Calculated properties

According to r²SCAN molecular dynamics, the recoil ejection of O from the surface of fluorinated bixbyite Y2O3(111), with 9.3 F per nm² (kick along the outward normal to the O atom, which has 3 O-Y bonds to the surface and lies 0.35 Å below the highest atom, 1.94 nm² cell at 0 K, one trajectory after a recoil of 10.97 eV) has an O restoring force (t = 4.75 fs) of 3.71 eV/Å, an O restoring force (t = 9.96 fs) of 5.03 eV/Å, an O restoring force (t = 15.02 fs) of 4.67 eV/Å, an O restoring force (t = 22.42 fs) of 2.50 eV/Å, an O restoring force (t = 31.33 fs) of 1.07 eV/Å and an O restoring force (t = 39.61 fs) of 0.78 eV/Å.
According to r²SCAN+rVV10, the reaction Ti-O + H2S → Ti-SH + H-O of one molecule with one Ti-O bond in TiO2 (amorphous) (for one representative 1.94 Å Ti–O bond, attacked Ti coordinated by 6 O, leaving O by 3 Ti, at 113° and 134° to the breaking bond) (remark: this method missed its lab check on reaction energies; a learned potential made the glass; other bonds change too; the search is unsure in glasses with a metal; the molecule splits at another bond first) has a ΔE_rxn (vs. free molecule + empty glass, negative = favourable) of 1.63 eV.
At the ωB97M-V//ωB97X-D3(BJ) level, the Co(CF3)(CO)3⁻ + CO⁺ ion-pair channel of gas-phase Co(CF3)(CO)4 under electron impact (remark: not checked against measurements; the double hybrid and the other functionals disagree) shows a thermodynamic energy threshold E_thr at 0 K of 13.25 eV.
According to DD-PBE0 on HSE06 geometries, the Fe_Ga–Cd_Ga pair in gallium nitride (charge 0, spin 2, about C1 symmetry, nucleus: Fe with 4 N at 1.85 to 1.96 Å, part of the defect and with the most spin) has a Voronoi atomic spin population ρ of 3.663 electrons.